DFT results

PBEsol run on HfNbSi4C6 (space group Cm) finished: density of states within about 0.4 eV of the Fermi level = 0.297 states/eV per atom
r2SCAN run on BeHgCdS3 (space group Imm2) finished: density = 5.393 g/cm³, mean distance to the nearest neighbour = 2.358 Å, lattice constant a = 3.832 Å, lattice constant b = 3.846 Å, lattice constant c = 17.48 Å, mean distance from the Cd site to its 4 nearest neighbours = 2.521 Å
PBEsol run on thortveitite-type magnesium diarsenate, uniaxial [010] strain of +2%, laterally clamped finished: mean electron mass = 0.39 m_e
r2SCAN run on Lu2SSe2 (space group Immm), -2% strain applied along the [001] axis finished: mean electron mass = 0.37 m_e
r²SCAN+D3(BJ) run on carbon (C) (space group I4/mmm) finished: density of states within about 0.2 eV of the Fermi level = 0.384 states/eV per atom, mean Fermi velocity = 8.360 10⁵ m/s
TM run on CoNiGa2 (space group Pm) finished: density of states within about 0.2 eV of the Fermi level = 0.506 states/eV per atom, mean Fermi velocity = 4.055 10⁵ m/s
PBEsol+DMFT run on CrGeO4 (space group P-421m) finished: calculated band gap = 0.00 eV
r²SCANh run on scheelite-type bismuth orthoarsenate finished: calculated smallest direct gap = 4.449 eV